Calculated properties

rhombohedral barium titanate, La-for-Ba substitution, under -1% of biaxial strain in the (0001) plane, 1 in 7 by WC (remark: doubtful: it includes the strain energy of another functional's geometry) => ΔE_sub -0.95 eV
Hf4TaS6Te4 [P-3m1], I substituting for Te (site 2 of 2), 1 in 16 by r²SCAN+rVV10 (remark: doubtful: it includes the strain energy of another functional's geometry) => ΔE_sub -0.21 eV
coesite (silica), Ag-for-Si substitution (site 1 of 2), 1 in 8 by r²SCAN => ΔE_sub 12.63 eV
triclinic Bi3SbSeTe5 [P1], Pb-for-Sb substitution, 1 in 4 by PET-OMAD-S (machine-learned potential) (remark: doubtful: it includes the strain energy of another functional's geometry) => ΔE_sub -0.40 eV